First-principles data

- unpassivated Ru(0001) surface, reaction TiCl4 → TiCl3* + Cl* (dissociative adsorption), 1.01 nm² supercell: r²SCAN+rVV10 (remark: not checked against measurements; other bonds change too) ΔE_rxn from the separated reactants to the product -3.50 eV
- gas-phase reaction Mo(NtBu)2(StBu)2 + H2 → Mo(NtBu)2H(StBu) + tBuSH: transition-state theory on r²SCAN-D4//PBE0-D3(BJ) (remark: not checked against measurements) decadic logarithm of the rate per molecule (s⁻¹) at T = 200 °C with 100 Pa of the co-reactant -9.7, decadic logarithm of the rate per molecule (s⁻¹) at T = 300 °C with 100 Pa of the co-reactant -7.3, decadic logarithm of the rate per molecule (s⁻¹) at T = 400 °C with 100 Pa of the co-reactant -5.6
- m-hafnia, complex of carbon on the oxygen site and zirconium on the hafnium site, charge -2, on the O site with 4 Hf at 2.14 to 2.25 Å, atom: Zr with 6 O at 2.09 to 2.29 Å and 1 C at 2.10 Å, part of the defect: DFT-r2SCAN ground-state Bader charge of Zr 2.48 e
- uncovered (111) face of rhodium, surface Rh atom (bonded to 9 Rh, and to C and Al of the adsorbate; 0.2 Å above the adsorbate-free surface's top heavy atom) beside reacted AlHMe2 (split into C2H6Al (on Rh) and H (on Rh)), surface coverage 1.01 nm⁻²: r²SCAN ΔSCF on r²SCAN+rVV10 geometries (remark: its lab check passed, but had no case like this; other products may be lower) Rh 3d5/2 core-level binding energy (CLBE, Fermi-level reference, aligned to one measured peak) 307.22 eV, Rh 3d5/2 binding energy shift relative to the substrate peak 0.00 eV, Rh 3d5/2 CLS in the initial-state approximation, relative to the substrate peak -0.31 eV, Rh 3d5/2 XPS shift due to final-state effects, measured from the substrate's own peak 0.31 eV